First-principles data

Crystal, Case, Functional, Remark, O 1s core-level shift (CLS) averaged over 8 sites and referenced to the mean O binding energy in the defect-free film [eV], O 1s BE shift vs. the defect-free film's O mean (lowest of 8 sites) [eV], ΔBE(O 1s) relative to the O mean in the defect-free film (max of 8 sites) [eV]
amorphous indium gallium oxide with an atomic In:Ga ratio of 1:5, O atom (of those within 4 Å) whose 1s level changes most at an O vacancy (charge +2), r2SCAN ΔSCF, "not checked against measurements; a learned potential made the glass; without the cell's charged background, about 0.2 eV higher per unit of positive charge; some sites aren't minima in HSE06; some sites include a lasting rearrangement of the glass", 0.29, -0.88, 0.97